Crystal & Symmetry & Method & Formation energy per atom [eV atom⁻¹] \\
\hline
orthorhombic Ca$_{2}$IrLa & Cmcm & r2SCAN & -0.44 \\